Calculated properties

beta-Mg₂P₂O₇ (C2/m, no. 12) by HLE16 -> effective mass of electrons 0.58 m0
tetragonal Ba1 O5 Pb1 Sr2 (P4̄2m, no. 111) by r2SCAN meta-GGA -> effective mass of electrons 0.41 m0
tetragonal Cu2 Li1 Se4 Ta1 (P4̄2m, no. 111) by LMBJ -> effective mass of electrons 1.13 m0
monoclinic Br2 Cl2 H2 Li1 Rb1 (C2, no. 5) by TASK (remark: doubtful) -> effective mass of electrons 1.83 m0
SrZn4O5 (C2/m) by DFT (PBEsol) -> effective mass of electrons 0.21 m0
monoclinic S1 Se1 W1 (Pm, no. 6), 2D sheet, 1-layer by HISS -> effective mass of electrons 0.30 m0
monoclinic Bi4 Cl4 S2 Se1 Te1 (Cm, no. 8) by r2SCAN+D3(BJ) -> effective mass of electrons 0.54 m0
tetragonal Be2 Ge1 P4 Sn1 (I4̄, no. 82) by r2SCAN meta-GGA -> effective mass of electrons 0.36 m0
trigonal Al1 P1 S1 Si1 (P3m1, no. 156), 2D sheet, 3-layer by r2SCAN+D3(BJ) (remark: doubtful: the gap is so narrow that the bands may be inverted) -> effective mass of electrons 0.67 m0
rhombohedral Al1 Co1 La2 O6 (R3̄, no. 148) by r2SCAN+rVV10 -> effective mass of electrons 1.28 m0
monoclinic Ag1 Hg1 Rb1 Se2 (C2/m, no. 12) by r2SCAN meta-GGA -> effective mass of electrons 0.13 m0
cubic Ag1 B1 C4 P4 (P4̄3m, no. 215) by r2SCAN meta-GGA -> effective mass of electrons 1.81 m0
monoclinic Fe1 S6 Ta2 (Cm, no. 8) by BEEF-vdW (remark: doubtful) -> effective mass of electrons 1.53 m0
orthorhombic Ge2 Mg1 O5 (Pbam, no. 55) by DFT (PBEsol) -> effective mass of electrons 0.30 m0
monoclinic Cl2 P1 Sb1 Sr4 (P2/m, no. 10) by TM (remark: doubtful) -> effective mass of electrons 0.39 m0
Mg2Zn2S3Te (Cm) by r2SCAN-L -> effective mass of electrons 0.22 m0